Simulation summary

We ran r2SCAN meta-GGA on CsRbLi2Zn2S4 (C2) and found that its average ε_∞ is 4.119 and its static refractive index n(0) averaged over directions is 2.030.
We ran DFT (PBEsol) on Sr6ZrO8 (Fm-3m) and found that its average ε_∞ is 3.686, its static refractive index n(0) averaged over directions is 1.920 and its birefringence (n_e − n_o) is 0.000.